At the HSE06 hybrid DFT level, Y replacing Si in quartz (silica) (space group P3₂21, trigonal) (charge +1, spin 1, about C1 symmetry, nucleus: O with 2 Si at 1.61 Å, 5.17 Å from the atom with the most spin) (remark: a lower, rearranged state exists) shows a l = 1 component of the spin population in the atom's PAW sphere of 0.081 electrons. At the HSE06 hybrid DFT level, H in an interstitial position next to H in an interstitial position in polar orthorhombic hafnium oxide (space group Pca2₁, orthorhombic) (charge +1, spin 1/2, about C1 symmetry, nucleus: O with 4 Hf at 2.11 to 2.29 Å, 2.66 Å from the atom with the most spin) (remark: this charge is never the stable one; the electron may be partly the host's own) shows a l = 1 component of the spin population in the atom's PAW sphere of 0.034 electrons.